DFT results

| Compound | Space group | Case | Method | Remark | Surface formation energy [J/m2] |
|---|---|---|---|---|---|
| Zn5Al7 | Pmm2 | (001) surface | r²SCAN | - | 0.94 |
| monoclinic Ti4CO5(100) slab | No. 12 | - | r²SCAN | - | 0.82 |
| cubic TlPaO3(100) slab | No. 221 | - | r²SCAN | may be polar | 1.34 |
| Ag16In8B8OS31 | P1 | (1-10) surface | r²SCAN | - | 0.35 |
| triclinic C4P2F12(101) slab | No. 2 | - | r2SCAN+rVV10 | - | 0.11 |
| rhombohedral Ta5Ga2C3(01-12) slab | No. 166 | - | r²SCAN | - | 2.09 |
| trigonal Ta3MnFe8(10-12) slab | No. 156 | - | r²SCAN | - | 2.89 |
| rhombohedral Cu3Mg2SbO6(10-10) slab | No. 167 | - | r²SCAN | - | 1.22 |
| monoclinic Sr2GaRuO6(10-1) slab | No. 12 | - | r²SCAN | - | 1.35 |
| LaGd2Ni9 | R-3m | (10-11) surface | r²SCAN | - | 1.65 |
| CuGeSiP3 | Cm | (100) surface | r²SCAN | - | 0.99 |
| monoclinic Ca2GaSnN(11-2) slab | No. 11 | - | r2SCAN+rVV10 | - | 0.74 |
| monoclinic Cu2CdSnTe3Se(001) slab | No. 8 | - | r²SCAN | may be polar | 0.57 |
| tetragonal Ti5Si4(302) slab | No. 92 | - | PBEsol | - | 2.28 |
| δ-Ni5Ga3(010) slab | - | no spin | r²SCAN | - | 1.88 |
| rhombohedral Na2Ba2Mg15(21-31) slab | No. 166 | - | r2SCAN+rVV10 | - | 0.74 |
| tetragonal Cu2PS4(112) slab | No. 82 | - | r²SCAN | - | 0.40 |
| LuPt2Si | Pnma | (110) surface | r²SCAN | - | 1.56 |
| hexagonal Rb3Mo2Cl9(0001) slab | No. 194 | - | r2SCAN+U+rVV10 | - | 0.19 |
| tetragonal AgMgGaTe3(103) slab | No. 122 | - | r2SCAN+rVV10 | - | 0.46 |